* HfTiGe2O8 [I-4], 1 + 1 superlattice: PBEsol+DMFT largest long-lived d-shell local moment in the paramagnetic state 0.047 Bohr magnetons, largest instantaneous d-shell moment m_inst 1.149 Bohr magnetons
* trigonal VCrN [P31m], 1/1 superlattice: PBEsol+DMFT largest long-lived d-shell local moment in the paramagnetic state 0.386 Bohr magnetons, largest instantaneous d-shell moment m_inst 2.032 Bohr magnetons, m*/m_band 1.401
* trigonal Cs2MnCdBr6 [P-3m1], 1/1 superlattice: PBEsol+DMFT largest long-lived d-shell local moment in the paramagnetic state 4.871 Bohr magnetons, largest instantaneous d-shell moment m_inst 4.884 Bohr magnetons
* RhCu3 [I4/mmm]: PBEsol+DMFT largest long-lived d-shell local moment in the paramagnetic state 0.136 Bohr magnetons, largest instantaneous d-shell moment m_inst 1.111 Bohr magnetons, m*/m_band 1.149